Computed values

compound	symmetry	system	theory	remark	result
FeVTa₂(110) surface	Fm3̄m	4.3 Å film	HSE	-	density of states within about 0.2 eV of the Fermi energy 0.503 states/eV per atom
Ga₈PAs₄Sb₃	Cm	neutral Sb vacancy (V_Sb) (site 3 of 3), 32-atom cell, from the pure elements	optPBE-vdW	doubtful: it includes the strain energy of another functional's geometry	formation energy E_f 1.78 eV
CuPt₈Y₃	P1	neutral O interstitial (Oᵢ), 36-atom cell, from the pure elements	SevenNet-l3i5 (machine-learned potential)	-	formation energy E_f -2.46 eV
Ni₃Pd(112̄0) surface	R3̄m	7.7 Å film	GGA-PBEsol	-	workfunction 4.70 eV
IrCoLaGe₂(100) surface	I4̄m2	8.2 Å film	HSE	doubtful: it includes the strain energy of another functional's geometry	surface energy γ 1.59 J/m2
ZnLa₂Mg	P4/mmm	-	GGA-PBEsol	-	volume per atom 27.3 Å^3/atom
GaZnMg₆	C2/m	neutral Mg-on-Zn antisite defect (Mg_Zn), 32-atom cell, from the pure elements	r2SCAN+SOC	doubtful: it includes the strain energy of another functional's geometry	formation energy E_f 0.04 eV
LuTeH	P6̄m2	-	SCAN+rVV10	-	volume per atom 17.8 Å^3/atom
durangite (AlNaAsO₄F)	-	(010)-oriented surface, 8.5 Å film	r²SCAN	-	EA 4.07 eV
RuAsSe	P2₁	-	HSE	doubtful	CBM effective mass 2.11 m_e
Eu2MgZnAl6	C222	-	r²SCAN	-	heat of formation -0.32 eV atom⁻¹
AlAu₃Mn₂	P4mm	Ag incorporated on the Au sublattice (Ag_Au) (next to 4 Al, 1 Au and 5 Mn), 1 in 12	HSE	-	density of states within about 0.4 eV of the Fermi energy 0.222 states/eV per atom; near-EF spin polarization 4.95 %; total magnetization of the cell 35.71 μ_B; maximum local spin moment 4.450 μ_B
IrTaSi	Pnma	Ti incorporated on the Ta sublattice (Ti_Ta), 1 in 8	HSE	-	density of states within about 0.4 eV of the Fermi energy 0.239 states/eV per atom
Al₃CuAg	I4mm	neutral Cu-on-Ag antisite defect (Cu_Ag), 45-atom cell, from the pure elements	GGA-PBEsol	-	formation energy E_f -0.06 eV
AlGa₂B₂As₅(112̄0) surface	R3m	3.7 Å film	HSEsol	-	computed Eg (direct) 2.177 eV
W₃NbSe₅Te₃	P1	Br incorporated on the Se sublattice (Br_Se) (site 5 of 5), 1 in 10	rMS-RPBEl	-	density of states within about 0.4 eV of the Fermi energy 0.345 states/eV per atom